compound	method	result
20 um 3C-C with 2E15/cm3 doping	VASP (PBE)	reverse breakdown voltage VBR 3530 V; drift velocity of electrons at breakdown 1.68 10⁷ cm/s
GaN (2H polytype, 15 µm layer, dopant conc. 8E+15 cm⁻³)	VASP (mBJ)	reverse breakdown voltage VBR 2290 V; electric field F at αe = 10⁴ cm⁻¹ 4.12 MV/cm
4H-AlGaN2 layer (d = 20 µm, doping N = 2·10¹⁵ cm⁻³)	PBE bands corrected to HSE06 with PBE electron-phonon scattering, in energy-diffusion and device equations	reverse breakdown voltage VBR 5920 V; E_crit 3.36 MV/cm
10 µm of 2H-BP, doped to 3.5e15 cm⁻³	VASP (mBJ)	reverse breakdown voltage VBR 667 V; electric field F at αe = 10⁴ cm⁻¹ 1.18 MV/cm; drift velocity of electrons at breakdown 0.990 10⁷ cm/s